Simulation summary

With RPBE//rev-vdW-DF2, we obtain for the reaction Hf(NH3)Cp2Cl2* → Hf(NH2)Cp2Cl2* + H* on Hf/N-terminated HfN(100) (remark: this method puts whole depositions too far uphill; an adsorbate's ring lies on the surface, and has nearly left its metal) a reaction energy (each species adsorbed separately) of -1.62 eV.
With r²SCAN+rVV10//rev-vdW-DF2, we obtain for the CH2CN* fragmentation step giving CH2* + CN* on a NiSi(111) slab with an Ni/Si mixed termination (remark: not checked against measurements) a reaction energy (each species adsorbed separately) of 0.27 eV.
With r²SCAN+rVV10//rev-vdW-DF2, we obtain for H2O(ads) → OH(ads) + H(ads) on Si-terminated IrSi(011), axes b < a < c, at an Si precoverage of 15.3 nm⁻² (1.57 nm² surface supercell) (remark: not checked against measurements; the surface itself rearranges; the layer is metastable) a reaction energy (each species adsorbed separately) of -1.99 eV.
With RPBE//rev-vdW-DF2, we obtain for the reaction CuCl* + Si(CH3)3* → Cu* + SiCl(CH3)3* on Cu(111) (remark: this method puts whole depositions too far uphill) a reaction energy (each species adsorbed separately) of -0.25 eV.
Calculations on the elementary step SiH2CH3* → SiHCH3* + H* on the Si-terminated (210) surface of HfSi (cell with b < c < a) with RPBE//rev-vdW-DF2 (remark: not checked against measurements) yield a reaction energy (each species adsorbed separately) of 0.16 eV.
Calculations on the reaction NH2* + H2S → SH* + NH3 (surface group's replacement) on amorphous Si2N2O with 1.7 NH2, 3.4 OH and 3.4 NH per nm² (1.18 nm² surface cell) with rev-vdW-DF2//r²SCAN+rVV10 (remark: not checked against measurements; its edge-sharing tetrahedra may be unusually reactive; one patch of a glass that a learned potential made) yield a reaction energy (from the separated reactants to the separated products) of -0.02 eV.
Calculations on the reaction F* + BF2* → BF3 (ligand's removal by a reducing agent's fragment; following BF3 → BF2* + F*; the grafted B is bonded to one Al of the surface) on bare Al(111) (1.10 nm² cell) with RPBE//r²SCAN+rVV10 (remark: not checked against measurements) yield a reaction energy (to the separated products) of -0.58 eV and a reaction energy (to the adsorbed products, before desorption) of 0.06 eV.
Calculations on the elementary step C2H6* → C2H5* + H* on the Al/Cu-terminated η2-CuAl(001) surface, with cell axes ordered b < c < a with RPBE//rev-vdW-DF2 (remark: not checked against measurements) yield a reaction energy (each species adsorbed separately) of 0.15 eV.
Calculations on the etch step (*P)2(*PH)GaF → the surface without it + GaF(g) (GaF leaving; once the site has reacted with 1 HF) on adsorbate-free GaP(110) (surface unit cell of 1.25 nm²) with HSE06-D3(BJ)//r²SCAN+rVV10 (remark: not checked against measurements; it's only for a move to another site) yield a reaction energy (to the adsorbed products, before desorption) of 2.03 eV.
Calculations on the reaction O-Ta(NMe2)4* → O-Ta(NMe2)2(NMeCH2)* + HNMe2 (hydrogen transfer between ligands; following O-H* + Ta(NMe2)5 → O-Ta(NMe2)4* + HNMe2; the grafted Ta is bonded to one O of the surface) on hydroxylated α-cristobalite SiO2(101) (single silanols, 4.9 OH/nm²) (1.63 nm² surface cell) with HSE06-D3(BJ)//r²SCAN+rVV10 (remark: not checked against measurements) yield a reaction energy (to the separated products) of 1.18 eV, a reaction energy (to the separated products, at the best site found) of 0.97 eV, a reaction energy (to the adsorbed products, before desorption) of 0.73 eV and a desorption energy of the gaseous product of 0.46 eV.
With r²SCAN+rVV10//rev-vdW-DF2, we obtain for the reaction Zr(CH3O)* → Zr* + CH3O* on Si-terminated ZrSi2(021) (axes c < a < b) (remark: this method puts whole depositions too far uphill) a reaction energy (each species adsorbed separately) of 0.39 eV.
With r²SCAN+rVV10, we obtain for the reaction S-S + CH3OH → S-OCH3 + H-S of one molecule with one S-S bond in glassy GeS2 (lowest among the bonds of this kind examined) (remark: this method missed its lab check on reaction energies; a learned potential made the glass) a reaction energy (from the free gas and the empty glass, negative if favourable) of 0.47 eV.
Calculations on the reaction Al(N(CH3)2)2(acac)* → Al(N(CH3)2)(acac)* + N(CH3)2* on Al-terminated NiAl(100) (acac: acetylacetonate) with rev-vdW-DF2 (remark: this method puts whole depositions too far uphill) yield a reaction energy (each species adsorbed separately) of -0.28 eV.
With rev-vdW-DF2//r²SCAN+rVV10, we obtain for the reaction CoCp2 → Co(C5H5)* + C5H5* (dissociative adsorption) on uncovered Ru(0001) surface (surface cell area 1.01 nm²) (remark: not checked against measurements; its electronic state is in doubt) a reaction energy (from the separated reactants to the product) of -3.91 eV.
Calculations on the reaction CH3* + H* → CH4(g) (recombinative desorption) at neighbouring atoms of two dimers in one row (Ge-CH3 and Sn-H) on Ge(001)-(2×1):H surface, apart from the reacting sites (surface cell area 2.56 nm²) with rev-vdW-DF2//r²SCAN+rVV10 (remark: not checked against measurements) yield a reaction energy (to the separated products) of 0.47 eV, a reaction energy (to the adsorbed products, before desorption) of 0.33 eV and a desorption energy of the gaseous product of 0.14 eV.
With rev-vdW-DF2, we obtain for the surface reaction Ta(CH3)2(NH3)Cl2* → Ta(CH3)(NH3)Cl2* + CH3* on the N termination of ε-phase TaN(10-11) (remark: this method puts whole depositions too far uphill) a reaction energy (each species adsorbed separately) of -0.89 eV.
With r²SCAN+rVV10//rev-vdW-DF2, we obtain for the reaction cyclo[C(CH2O)CHCHCHCH]* + O* → cyclo[C(CHO)CHCHCHCH]* + OH* on Ir(100) (remark: not checked against measurements) a reaction energy (each species adsorbed separately) of -0.12 eV.
With optB88-vdW//rev-vdW-DF2, we obtain for dissociation of adsorbed Ir(CH2CHCH) into adsorbed Ir and adsorbed CH2CHCH on Al/Ir-terminated IrAl(110) precovered with 5.9 Al(CH3)/nm² (1.02 nm² surface supercell) (remark: this method puts whole depositions too far uphill; the layer rearranges into a higher form than its reference, and a lower one may exist; an adsorbed state may be short-lived) a reaction energy (each species adsorbed separately) of 0.80 eV.
Calculations on the etch step (*As)(*Br)GaBr2 → the surface without it + GaBr3(g) (GaBr3 leaving; once the site has reacted with 3 Br2) on adsorbate-free GaAs(110) (1.35 nm² supercell) with RPBE//r²SCAN+rVV10 (remark: not checked against measurements) yield a reaction energy (to the separated products) of 0.00 eV.
With HSE06-D3(BJ)//r²SCAN+rVV10, we obtain for the reaction N-H* + SiH3(NiPr2) → N-SiH3* + HNiPr2 (first ligand exchange) on amorphous Si3N4 with 4.3 NH2 and 4.3 NH per nm² (1.16 nm² surface cell) (remark: not checked against measurements; its edge-sharing tetrahedra may be unusually reactive; one patch of a glass that a learned potential made) a reaction energy (from the separated reactants to the separated products) of -0.61 eV, a reaction energy (from the separated reactants to the adsorbed products, before desorption) of -1.09 eV and a desorption energy of the gaseous product of 0.48 eV.
Calculations on the reaction C2H5* + H* → C2H6(g) (recombinative desorption) at two bonded surface atoms (Al-C2H5 and N-H) on (11-20) surface of AlN, otherwise clean (1.07 nm² surface cell) with r²SCAN+rVV10 (remark: not checked against measurements) yield a reaction energy (to the separated products) of 0.70 eV.
Calculations on the elementary step HI* + O* → OH* + I* on Ti5Si3(0001) with mixed Si/Ti termination with rev-vdW-DF2 (remark: not checked against measurements; the program warned about an electronic state; an adsorbed atom has sunk below the surface) yield a reaction energy (each species adsorbed separately) of -0.98 eV.
Calculations on the reaction Si-Si + HCl → Si-Cl + H-Si of one molecule with one Si-Si bond in Si40O70 model of amorphous SiOₓ with x = 1.75 (averaged over 3 representative bonds) with r²SCAN+rVV10 (remark: this method missed its lab check on reaction energies; the glass is a bond-switching model; many such bonds gave no path) yield a reaction energy (from the free gas and the empty glass, negative if favourable) of 0.19 eV.
Calculations on the ligand transfer O* + SOBr2 → O-SOBr* + Br*, which hands Br to a top Mg atom (originally bonded to 5 O) on adsorbate-free MgO(100) (surface unit cell of 1.41 nm²) with RPBE//r²SCAN+rVV10 (remark: not checked against measurements; the ligand ends on another atom) yield a reaction energy (from the separated reactants to the product) of -0.23 eV.